{"formula": "polar orthorhombic (Pca21) ZrO2 with Gd on 3.12% of the cation sites, Sc on 3.12% of the cation sites and compensating vacancies on 1.56% of the O sites", "case": "stress-free, one quasi-random Zr30GdScO63 cell, single domain, axis 1 the long one and 3 along the polarization as counted from fluorite", "xc": "r2SCAN+rVV10", "remark": "not checked against measurements", "elastic constant C11 [GPa]": 359, "elastic constant C22 [GPa]": 375, "elastic constant C33 [GPa]": 371, "elastic constant C23 [GPa]": 127, "elastic constant C13 [GPa]": 112, "elastic constant C12 [GPa]": 145}